DFT results

The 24 Ga atoms in amorphous In-Ga-Zn oxide (In:Ga:Zn = 3:2:1) (defect-free, quenched sample 5) was studied in r²SCAN with semicore states (remark: such values missed their lab check; a learned potential made the glass), where its mean abs(C_Q) of Ga-71 over all sites equals 15.7 MHz, its ⟨abs(C_Q)⟩ of ⁷¹Ga over the 17 sites with 4 Ga–O bonds each equals 14.3 MHz and its ⟨abs(C_Q)⟩ of ⁷¹Ga over the 5 sites with 5 Ga–O bonds each equals 20.5 MHz.
Within r²SCAN with semicore states, the 48 Ga atoms in amorphous In-Ga mixed oxide with a molar In-to-Ga ratio of 1:2 (defect-free, quenched sample 3) (remark: such values missed their lab check; a learned potential made the glass) is found to have a mean abs(C_Q) of Ga-71 over all sites of 18.5 MHz, a ⟨abs(C_Q)⟩ of ⁷¹Ga over the 26 sites with 4 Ga–O bonds each of 19.1 MHz, a ⟨abs(C_Q)⟩ of ⁷¹Ga over the 18 sites with 5 Ga–O bonds each of 18.9 MHz and a ⟨abs(C_Q)⟩ of ⁷¹Ga over the 4 sites with 6 Ga–O bonds each of 13.1 MHz.
The 12 Ga atoms in amorphous Ga-Zn oxide (Ga:Zn = 1:5) (defect-free, quenched sample 7) was studied in LAK on r²SCAN geometries (remark: such values missed their lab check; a learned potential made the glass), where its mean abs(C_Q) of Ga-71 over all sites equals 15.4 MHz and its ⟨abs(C_Q)⟩ of ⁷¹Ga over the 11 sites with 4 Ga–O bonds each equals 15.5 MHz.
The 24 Ga atoms in amorphous In-Ga mixed oxide with a molar In-to-Ga ratio of 2:1 (defect-free, quenched sample 6) was studied in r²SCAN with semicore states (remark: such values missed their lab check; a learned potential made the glass), where its mean abs(C_Q) of Ga-71 over all sites equals 18.1 MHz, its ⟨abs(C_Q)⟩ of ⁷¹Ga over the 11 sites with 4 Ga–O bonds each equals 20.2 MHz and its ⟨abs(C_Q)⟩ of ⁷¹Ga over the 12 sites with 5 Ga–O bonds each equals 16.3 MHz.
amorphous In-Ga oxide (In:Ga = 3:1) (defect-free) was studied in LAK on r²SCAN geometries (remark: such values missed their lab check; a learned potential made the glass), where its gallium-71 mean absolute C_Q (max of 8 quenched samples) equals 18.4 MHz and its 1σ quench-to-quench scatter of the mean absolute C_Q of ⁷¹Ga (8 quenched samples) equals 1.3 MHz.
Within r²SCAN with semicore states, the 12 Ga atoms in amorphous In-Ga-Zn oxide (In:Ga:Zn = 4:1:1) (defect-free, quenched sample 6) (remark: such values missed their lab check; a learned potential made the glass) is found to have a mean abs(C_Q) of Ga-71 over all sites of 19.3 MHz, a ⟨abs(C_Q)⟩ of ⁷¹Ga over the 9 sites with 4 Ga–O bonds each of 20.2 MHz and a ⟨abs(C_Q)⟩ of ⁷¹Ga over the 3 sites with 5 Ga–O bonds each of 16.6 MHz.